DFT-r2SCAN gives GaN (space group P6$_{3}$mc) (WZ phase, relaxed [2-1-10] tensile test, constant P = −2 GPa, σ and ε referenced to the hydrostatic state) a d$_{min}$(Ga–N) at peak stress (neighbor pairs of the unstrained lattice) of 1.94 angstrom and a maximum Ga–N bond length at peak stress (bonds as defined in the unstrained crystal) of 2.18 angstrom.